the elementary step Ta(NH)F* → Ta(HF)N* on the N termination of ε-TaN(10-11) was studied in harmonic transition-state theory on optB88-vdW//rev-vdW-DF2 (remark: the same calculation in rev-vdW-DF2 missed its lab check on barriers; no saddle, and the path may rise further), where its decadic logarithm of the forward rate coefficient in s⁻¹ at 200 °C equals -19.6, its decadic logarithm of the forward rate coefficient in s⁻¹ at 300 °C equals -13.7 and its decadic logarithm of the forward rate coefficient in s⁻¹ at 400 °C equals -9.6.

Within ωB97M-V//ωB97X-D3(BJ), gaseous GeMe3(OtBu) (name: (tert-butoxy)trimethylgermane) is found to have an O 2p AO contribution to the ionized MO (vertical ionization) of 61 %, a C 2p AO contribution to the ionized MO (vertical ionization) of 30 % and an rms radius of the orbital vacated by ionization without geometry relaxation of 1.8 Å.

Within HSE06, polar orthorhombic (space group No. 29) HfO2 co-substituted with La (12.5% of cation sites) and Ti (6.25% of cation sites) plus compensating O-site vacancies (3.12% of O sites) (stress-free, one quasi-random Hf26La4Ti2O62 cell, single domain, axis 1 the long one and 3 along the polarization as counted from fluorite) (remark: not checked against measurements; the polar phase is strongly distorted) is found to have an e31 of -1.37 C/m², an e32 of -0.58 C/m², an e15 of -0.31 C/m² and an e24 of 0.39 C/m².

The etch step CH2F2(g) → CH2 (on 1 N) + 2 F (each on 1 Al) (CH2F2 breaking its C-F bond) on clean (10-10) facet of AlN (0.93 nm² cell) was studied in RPBE//r2SCAN+rVV10 (remark: not checked against measurements), where its binding energy of the reactant to the surface (negative if bound) equals -0.16 eV and its relative energy of the product (separated reactants = 0) equals -4.73 eV.